- orthorhombic RhPt₂Cu [Cmmm]: r2SCAN 400–700 nm absorption cross section per volume of a sphere in water in the small-particle limit 12 μm²/μm³, 700–1350 nm absorption cross section per volume of a sphere in water in the small-particle limit 2.1 μm²/μm³
- orthorhombic CaAu₇Zn₅ [Imm2]: r2SCAN mean interband ε″ (800–2500 nm) 58
- orthorhombic SrLaAgTe₃ [Pnma]: r2SCAN+rVV10 tellurium 5s band centre (filled states only, valence band top at zero) -10.45 eV, number of electrons in occupied 5p states per Te atom 4.9, tellurium 5p band centre (filled states only, valence band top at zero) -1.93 eV
- orthorhombic Na₂InVF₈ [Cmmm]: HSE06 largest sphere-integrated V moment magnitude 1.51 μ_B